| crystal | space group | case | theory | result |
|---|---|---|---|---|
| Pb2HfTiO6 | Pmm2 | -2% uniaxial strain along [010] | PBEsol | longest Ti–neighbour distance in the first coordination sphere 2.040 Å; average transverse strain 0.761 % |
| SnSi₇ | P4̄3m | under biaxial strain of -0.5% in the (001) plane | MS2 | energy difference ΔE with respect to the unstrained lattice 0.575 meV/atom; half-trace of the in-plane stress tensor (compression negative) -0.840 GPa |
| HfTi₂W₃N₆ | P3m1 | under biaxial strain of +2% in the (0001) plane | r2SCAN | cell length a 2.948 Å; c-axis length 16.77 Å; crystallographic density Dx 11.97 g/cm^3; ⟨dNN⟩ 2.191 Å; distance from tungsten to the closest atom in its first coordination shell 2.213 Å; longest W–neighbour distance in the first coordination sphere 2.223 Å |
| Mg₂STe | P3m1 | under biaxial strain of +2% in the (0001) plane | PBEsol | cell length a 4.379 Å; c-axis length 13.46 Å; crystallographic density Dx 3.095 g/cm^3; ⟨dNN⟩ 2.559 Å; distance from tellurium to the closest atom in its first coordination shell 2.723 Å; longest Te–neighbour distance in the first coordination sphere 2.827 Å |
| Ba2ZrSnO6 | P4/mmm | +0.5% uniaxial strain along [100] | SevenNet-l3i5+D3(BJ) (machine-learned potential) | cell volume per atom 14.8 A^3/atom |
| NiSb₂Te₄ | - | 2D form | PBE | cell length a 4.118 Å; ⟨dNN⟩ 2.864 Å; thickness excluding van der Waals radii 10.52 Å; distance from antimony to the closest atom in its first coordination shell 2.976 Å; longest Sb–neighbour distance in the first coordination sphere 3.211 Å |
| hcp Rb | P63/mmc | - | LDA | density of electronic states g(E) within roughly 0.2 eV on either side of the Fermi level 0.904 states/eV per atom; Fermi velocity averaged over the Fermi surface 6.990 10⁵ m/s |
| HgMnSeTe | P3m1 | - | PW91+U | min. optical phonon freq. at Γ (imag. as negative) 27.47 1/cm |